FeSi-type RhSn by PBEsol+DMFT -> largest long-lived d-shell local moment in the paramagnetic state 0.043 μ_B, maximum instantaneous local moment of a d shell 1.142 μ_B, QP mass enhancement 1.098
TaNbAu$_2$ in P4/mmm, tetragonal by DFT (PBEsol) -> C$_{44}$ 128.5 GPa, Drude ħω_p (rms average over x, y and z) 6.697 eV, basal-plane Drude plasma energy ħω_p 7.325 eV, free-carrier plasma energy in the c direction 5.219 eV, directionally averaged resistivity–mean free path product 7.177 10⁻¹⁶ Ω m², (ρλ)_ab 5.856 10⁻¹⁶ Ω m²
BeHg$_2$STe$_2$ in P3m1, trigonal by HSE06 hybrid DFT (remark: doubtful: it includes the strain energy of another functional's geometry) -> E$_{form}$ -0.17 eV atom⁻¹
InGa$_2$Al$_3$Sb$_6$ in P3m1, trigonal by r2SCAN meta-GGA -> E$_{form}$ -0.23 eV atom⁻¹
wurtsalt ZnZrN$_2$ by DFT (PBEsol) -> E$_{form}$ -1.05 eV atom⁻¹
IrNiCuAl in F$\bar{4}$3m, cubic by HSE06 hybrid DFT (remark: doubtful: it includes the strain energy of another functional's geometry) -> E$_{form}$ -0.45 eV atom⁻¹
PbCd$_2$Se$_2$S in Cm, monoclinic by DFT (PBEsol) -> E$_{form}$ -0.47 eV atom⁻¹
TiNbCo$_6$ in P4/mmm, tetragonal by SevenNet-0 (machine-learned potential) -> G$_{Hill}$ 58.30 GPa, VRH-averaged elastic modulus E 159.0 GPa, C$_{11}$ 247.0 GPa, C$_{12}$ 202.8 GPa, C$_{13}$ 160.0 GPa, C$_{33}$ 222.6 GPa
Gd$_2$YAg$_2$Al in I4mm, tetragonal by DFT (PBEsol) -> density of electronic states g(E) within roughly 0.4 eV on either side of the Fermi level 1.234 states/eV per atom, spin polarization near E$_F$ -30.98 %, G$_{Hill}$ 27.95 GPa, VRH-averaged elastic modulus E 73.74 GPa, max. Γ phonon freq. (computed cell) 247.4 cm^-1, largest local magnetic moment (spin contribution) 7.095 μ_B
Ba$_2$AlAsO$_6$ in Fm$\bar{3}$m, cubic by HSEsol -> calculated E$_g$ 2.67 eV
NaSrAlF$_6$ in P312, trigonal by DD-r2SCANH -> calculated E$_g$^dir 13.38 eV
Ca2PdIn in Cmmm by DFT (PBEsol) -> calculated E$_g$ 0.00 eV
LaTaN2S in P4mm by SCAN+rVV10 -> electron effective mass 0.49 m₀
cubic calcium fluosilicate in Fm-3m, no. 225 by DFT-LDA -> electron effective mass 0.63 m₀
Sr$_2$SI$_2$ in R$\bar{3}$m, rhombohedral by optB86b-vdW (remark: without LO-TO splitting) -> top zone-centre optical mode 218 cm^-1
In$_5$PN$_2$Sb$_2$ in C2/m, monoclinic by PET-OMat-S (machine-learned potential) -> compression modulus 59 GPa